Ba2La2Nd2Mg3HfTa2O18 in P21/c by DFT (r2SCAN) => K_0 146 GPa
Au5Ca in F-43m, (110)-oriented surface by DFT (r2SCAN) => surface energy σ 0.91 J/m^2
Ag2CdSnTe4 in I-42m by HSE06+D3 => formation energy from the elements -0.21 eV per atom
PtRh2Ba8 in C2/m by the bands' velocities (r²SCAN, with PBEsol's spin-orbit correction) => plasma frequency ω_p (r²SCAN, with any spin-orbit correction) 1.85 eV